First-principles data

LAK on r²SCAN geometries predicts that an O atom (bonded to 3 In and 1 Zn; 3.53 Å from the defect) at an O vacancy (charge 0; the missing O was bonded to 3 In and 1 Ga; nearest metals In at 2.1 Å, In at 2.1 Å, Ga at 2.2 Å, In at 2.4 Å and In at 2.6 Å) in amorphous indium gallium zinc oxide with an atomic ratio of In:Ga:Zn = 3:1:1 (remark: such values missed their lab check; a learned potential made the glass; it may ionize in a larger cell) has a quadrupole coupling C_Q of ¹⁷O of 2.32 MHz.
r²SCAN+rVV10 predicts that the reaction [C3H7O]* + Mo(CO)6 → [C3H7O]Mo(CO)5* + CO at a full inhibitor layer of isopropanol (bound by iPrOH → C3H7O* + ½ H2; 4.0 per nm²), less one molecule per cell, on bare W(110) (1.48 nm² cell) (remark: not checked against measurements; the top may be a constrained point on the way into the layer) has a transition-state energy (relative to the separated reactants) of 0.29 eV.
HSE06 on r²SCAN geometries predicts that an In atom (bonded to 5 O; to 6 O without the defect; 2.50 Å from the defect) at an O vacancy (charge 0; the missing O was bonded to 2 In and 1 Zn; nearest metals In at 1.8 Å, Zn at 2.2 Å, In at 2.5 Å, Ga at 3.3 Å and In at 3.6 Å) in low-density non-crystalline InGaZnO4 (mass density 4.75 g/cm³) (remark: such values missed their lab check, which had only other elements; a learned potential made the glass; includes a lasting rearrangement of the glass) has a quadrupole coupling C_Q of ¹¹⁵In of 250 MHz.
RPBE on rescaled PBEsol geometries predicts that the (221) surface of Ir (space group Fm-3m) (vicinal to (111), no surface reconstruction) (remark: not checked against measurements) has a surface energy of 2.36 J/m².
a collision-limit estimate on r²SCAN-D4//PBE0-D3(BJ) predicts that the gas-phase reaction SnMe3(SiH3) → SnMe2(SiH3) + Me (remark: not checked against measurements) has a log10 of an upper bound on the high-pressure rate constant in s⁻¹ (200 °C) of -9.7, a log10 of an upper bound on the high-pressure rate constant in s⁻¹ (300 °C) of -4.8 and a log10 of an upper bound on the high-pressure rate constant in s⁻¹ (400 °C) of -1.3.
HSE06 on r²SCAN geometries gives Ga-substituted Si3Ge (P-4m2, 12.5% of the Ge sublattice, dopant concentration 1.5×10²¹ cm⁻³) (periodically doped ordered alloy, neutral impurities, r2SCAN cell parameters from before doping, excluding SOC) (remark: this method missed its lab check) a theoretical change in the band gap (undoped host with as many holes in jellium) of -0.002 eV, an optical effective mass (undoped host with as many holes in jellium) of 0.374 m_e and a unscreened plasma energy (undoped host with as many holes in jellium) of 2.36 eV.
rev-vdW-DF2 gives an ordered monolayer of the silanetriol C6H7F9O3Si (O-H* + R-Si(OH)3 → O-Si(OH)2R* + H2O, R = 1H,1H,2H,2H-perfluorohexyl) on (0001) plane of low quartz (α-SiO2) with a silanol number of 9.7 OH/nm² (all geminal) (packing density 2.44 molecules/nm², 1 per supercell) (remark: this kind of calculation missed its lab check; such tilts were far too large; the silanes aren't cross-linked) a tilt of the tails from the surface normal of 59 degrees.
scalar-relativistic ωB97M-V predicts that the Al + Ga system (two neutral atoms in free space) (zero of energy at infinitely separated atoms, lowest electronic state obtained) (remark: not checked against measurements) has an interaction energy (1.8 Å apart) of 1.820 eV, an interaction energy (2 Å apart) of -0.088 eV and an interaction energy (2.2 Å apart) of -0.913 eV.
rev-vdW-DF2 predicts that Cl/C54-TiSi2(131) (atomic adlayer, Si/Ti-terminated surface, a < b < c) (A = 1.11 nm²) (remark: not checked against measurements; the surface itself rearranges; at best metastable in rev-vdW-DF2; a forced packing, past saturation) has a mean formation energy per adsorbate (11.8 per nm², against Cl2(g)) of -1.64 eV.
HSE06-D3//r²SCAN+rVV10 gives 1,4-di-tert-butyl-1,4-diazabutadiene adsorbed on hydroxylated α-Al2O3(0001), with 15.3 bridging OH per nm² (molecularly adsorbed at 0.73 per nm²) (remark: not checked against measurements) an adsorption energy (negative if bound) of -1.00 eV.
r²SCAN+rVV10 gives a neutral Sb atom on P's site in H-covered InP(001)-2×2 (one H atom per surface dimer, 1.39 nm² supercell) a mean length of the Sb atom's bonds to the host (in the top atomic layer (a covered site)) of 2.75 Å, a mean length of the Sb atom's bonds to the host (in the top atomic layer (a threefold site next to one anion)) of 2.75 Å, a mean length of the Sb atom's bonds to the host (in the third atomic layer) of 2.80 Å, a mean length of the Sb atom's bonds to the host (in the fifth atomic layer) of 2.75 Å, a mean length of the Sb atom's bonds to the host (in the seventh atomic layer) of 2.76 Å and a mean length of the Sb atom's bonds to the host (in the ninth atomic layer) of 2.75 Å.
rev-vdW-DF2 on r²SCAN+rVV10 geometries predicts that one CH4 molecule in glassy phosphosilicate network of composition Si32P4O74 with 0.125 P atoms per Si (most favorable site in one cell, center to nearest glass atom 3.27 Å before insertion, shortest contact after insertion 2.67 Å for H–O) (remark: not checked against measurements; the glass is a bond-switching model) has a solution energy (from the free gas, negative if bound) of -0.35 eV.
optB88-vdW//rev-vdW-DF2 predicts that *SiF(CH3)3 → *Si(CH3)3 + *F over Ru(0001) (remark: the same calculation in rev-vdW-DF2 missed its lab check; a lower path, on which other bonds change too, may exist; only an estimate, as no saddle converged) has an activation barrier from the adsorbed reactant of 1.25 eV and an energy of the transition state relative to the gas-phase reactant of 0.67 eV.
r2SCAN predicts that CsCl-type RhAl(110) under a thin melt-quenched Si3N4 layer (layer of 49 atoms per nm², mean of 2 samples, 100 Å² surface cell) (remark: a learned potential made the layer) has a mean Al-N bond length between added atoms and the substrate of 1.98 Å, a mean Al-Si bond length between added atoms and the substrate of 2.72 Å, a mean Rh-N bond length between added atoms and the substrate of 2.20 Å and a mean Rh-Si bond length between added atoms and the substrate of 2.54 Å.
r²SCAN + T-matrix and Boltzmann transport predicts that a fluorine-for-arsenic substitution in zinc-blende AlAs (space group F-43m) (charge state +2, off-center F, free-carrier scattering neglected) (remark: this method missed its lab check on dopants that give free carriers; the defect's scattering is probably a little low) has a threshold defect concentration (lowering the lattice thermal conductivity at 300 K by 10%) of 1.8e+18 cm⁻³ and a threshold defect concentration (lowering the lattice thermal conductivity at 300 K by 50%) of 2.3e+19 cm⁻³.
transition-state theory on r²SCAN+rVV10 predicts that the reaction Si-H + H2O → Si-OH + H2 of one molecule with one Si-H bond in hydrogenated amorphous silicon carbide (SiC:H) with 42% H (modelled as Si40C44H60) (at one 1.48 Å bond picked as typical, with the attacked Si bonded to H at 1.48, C at 1.85, C at 1.87 and C at 1.89 Å, and the leaving H to 1 Si) (remark: not checked against measurements; the glass is a bond-switching model; no tunnelling or back reaction) has a log10 of the prefactor in s⁻¹ (including the zero-point term, 25 °C) of 13.0, a log10 of the rate constant in s⁻¹ (once the molecule is beside the bond, 400 °C) of -4.5, a log10 of the rate per bond in s⁻¹ (in equilibrium with the gas at 1 bar, 400 °C) of -9.1, a log10 of the prefactor in s⁻¹ (including the zero-point term, 400 °C) of 12.2, a log10 of the rate constant in s⁻¹ (once the molecule is beside the bond, 900 °C) of 2.3 and a log10 of the rate per bond in s⁻¹ (in equilibrium with the gas at 1 bar, 900 °C) of -2.9.
r2SCAN predicts that an O atom (neighbours Ga at 1.91 Å (which has 3 O), Zn at 1.97 Å (4 O), Zn at 2.04 Å (4 O), In at 2.47 Å (6 O); 3.07 Å from the defect) at an O vacancy (charge +1; the missing O was bonded to 1 In and 2 Ga; nearest metals Ga at 1.6 Å, Ga at 2.8 Å, In at 2.8 Å, In at 2.9 Å and Zn at 3.2 Å) in amorphous indium gallium zinc oxide with an atomic ratio of In:Ga:Zn = 1:2:1 (remark: a learned potential made the glass; this form is never the stable one in HSE06) has a net s spin on the atom (in its PAW sphere) of 0.005 electrons and a net p spin on the atom (in its PAW sphere) of 0.051 electrons.
r2SCAN gives a technetium-for-hafnium substitution in baddeleyite-type HfO2 (M_tot = 1 μ_B at q = -4, M_tot = 0 μ_B at q = -5) (remark: one charge is never the lowest (negative U); an unsure charge correction; the host also self-traps holes; such energies were too low in their lab check) a vertical emission energy if radiative (hole capture at charge -5) of 3.39 eV.
DD-PBE0 predicts that one F atom replacing one O atom in a-Ga2O3 (at an O site with original Ga–O bond lengths of 1.79, 1.86 and 1.98 Å, EF at the CBM, referenced to ½F2 and ½O2) (remark: a learned potential made the glass; not checked against measurements; one site in one model; the ion has left its site, so it's more like an interstitial near a neutral vacancy) has a formation energy (charge -1) of 0.04 eV.
HSE06 predicts that a nitrogen self-interstitial in wurtzite AlN (space group P6_3mc) (lowest-energy configuration for each charge state) (remark: not checked against measurements) has a transition level above the valence band top at a hydrostatic volume change of -1.5% (+1/0) of 2.181 eV, a transition level above the valence band top at a hydrostatic volume change of +1.5% (+1/0) of 2.209 eV, a transition level above the valence band top at -2% biaxial strain in the (001) plane (+1/0) of 2.221 eV, a transition level above the valence band top at +2% biaxial strain in the (001) plane (+1/0) of 1.955 eV, a transition level above the valence band top at -1% strain under uniaxial stress along [100] in the most favourable orientation (+1/0) of 2.227 eV and a transition level above the valence band top at +1% strain under uniaxial stress along [100] in the most favourable orientation (+1/0) of 2.146 eV.
PBEsol on r²SCAN geometries gives the three-layer twin on (111) in GaAs (space group F-43m) (both interfaces combined) a step in an electron's potential energy across the fault (going towards the cation face) of -0.003 eV.
transition-state theory on r²SCAN on r²SCAN+rVV10 geometries predicts that one H2 molecule in HfSiO4 glass (remark: not checked against measurements; a learned potential made the glass; uncertain by an order of magnitude or more; a real film may be far more permeable; in some cells the top is approximate, as no saddle converged) has a log10 of the permeability in mol/(m s Pa) (dilute gas, 25 °C, median over 5 cells) of -26.4, a log10 of the permeability in mol/(m s Pa) (dilute gas, 200 °C, median over 5 cells) of -21.6, a log10 of the permeability in mol/(m s Pa) (dilute gas, 400 °C, median over 5 cells) of -19.1 and a log10 of the permeability in mol/(m s Pa) (dilute gas, 900 °C, median over 5 cells) of -16.6.
optB88-vdW//rev-vdW-DF2 gives gamma-brass Rh2Zn11 (remark: not checked against measurements) a formation energy of -0.23 eV per atom.
HISS + transition-state theory with a kT/h prefactor gives missing O atom near the interface of amorphous SiO2 with amorphous InGaZnO4, atomistic model 2 (3.2 Å into the amorphous InGaZnO4 from interface 1, total charge +1, reaction: H in the O vacancy → the vacancy + H on a nearby anion) (remark: one path at one site in one model; an end point may not be fully relaxed; not checked against measurements) a log10 of the zero-point-corrected forward rate per second (at 125 °C) of -5.3, a log10 of the zero-point-corrected forward rate per second (at 400 °C) of 2.4, a log10 of the zero-point-corrected reverse rate per second (at 125 °C) of 8.6 and a log10 of the zero-point-corrected reverse rate per second (at 400 °C) of 10.6.
rev-vdW-DF2//r²SCAN+rVV10 gives SOCl2 on clean Si(100)-p(2×2) with buckled dimers (coverage 0.85 per nm², reacted: split into SO (on Si) and 2 × Cl (on Si), 2 S-Cl bonds opened) (remark: the same calculation in r2SCAN+rVV10 missed its lab check; other products may be lower) a reactive adsorption energy from the gas (negative if exothermic) of -6.22 eV.
rev-vdW-DF2 gives the reaction TiCp(NH)Cl3* → TiCp(NH)Cl2* + Cl* on N/Ti-terminated TiN(100) (remark: this method missed its lab check) an activation barrier from the adsorbed reactant of 0.50 eV.
transition-state theory on r²SCAN on r²SCAN+rVV10 geometries predicts that one CH4 molecule in porous OSG low-k dielectric (SiCOH) with Si:CH3 = 3:2 (represented by Si27C18O45H54) (remark: not checked against measurements; the glass is a bond-switching model; uncertain by an order of magnitude or more; a real film may be far more permeable; in some cells a lower path may be missing, or the top is approximate, as no saddle converged, or one of the path's saddles is unconfirmed, so the barrier may be too low, or the gas only turns or shifts at the saddle, or what the saddle joins is unconfirmed) has a log10 of the permeability in mol/(m s Pa) (dilute gas, 25 °C, median over 5 cells) of -13.9, a log10 of the permeability in mol/(m s Pa) (dilute gas, 200 °C, median over 5 cells) of -13.5 and a log10 of the permeability in mol/(m s Pa) (dilute gas, 400 °C, median over 5 cells) of -13.2.
r²SCAN+rVV10 predicts that one Ar atom in Nb2O5 glass (at the transition state in the bottleneck of one simulation cell, within a ring of 5 Nb and 5 O, centered 1.91 Å from the nearest atom of the unperturbed glass, shortest contact Ar···O 2.48 Å) (remark: a learned potential made the glass; bonds of the glass change) has a harmonic wavenumber of the guest with the glass held still (highest mode) of 310 cm-1 and a harmonic wavenumber of the guest with the glass held still (2nd highest mode) of 240 cm-1.
PBE0-D3(BJ)//ωB97X-D3(BJ) gives the gas-phase dissociative ionization e⁻ + ZrCp(NH2)2 → ZrCp(NH2)⁺ + NH2 + 2 e⁻ (remark: not checked against measurements) a thermochemical threshold energy at 0 K of 9.91 eV.
r²SCAN+rVV10 predicts that tetragonal (P42/nmc) ZrO2 with Ce on 12.5% of the cation sites (clamped to the polar phase's (001) plane at 0% biaxial strain, in its own lowest orientation, one quasi-random Zr28Ce4O64 cell) has a mean Born effective charge of Ce of 5.45 e, a mean Born effective charge of Zr of 5.49 e and a mean Born effective charge of O of -2.74 e.
r²SCAN + Landauer transport gives high-Σ asymmetric grain boundary in fcc Rh (Σ75, 52.2°, planes (3 -4 0)/(2 -11 10)) with interstitial C (position 45 in the MLIP stability order of 141 sites (most stable = 1), coverage of 0.92 solute atoms per nm²) (remark: this method missed its lab check on pure metals' clean boundaries) a specific resistance added to the clean boundary's of 0.018 fΩ m², a specific resistance of 0.432 fΩ m², a mean electron reflection probability (incident from the (3 -4 0) grain) of 50.4 %, a mean electron reflection probability (incident from the (2 -11 10) grain) of 49.9 % and a Landauer conductance per area of 1.161 ×10¹⁵ S/m².
RPBE predicts that the Σ9 (114)[1-10] symmetric tilt grain boundary in bcc Ta (remark: the same calculation in r2SCAN missed its lab check; may depend on the cell's size) has a grain boundary energy of 1.159 J/m².